{"formula": "Sn substituting on the Al site at the (211) twin interface in the θ phase CuAl2", "case": "substituting for Al 0.7 Å from the boundary plane, one solute atom per 0.74 nm²", "xc": "DFT-r2SCAN", "remark": "not checked against measurements", "energy change on moving the solute from a substitutional site in bulk CuAl2 to the segregation site [eV]": 0.01}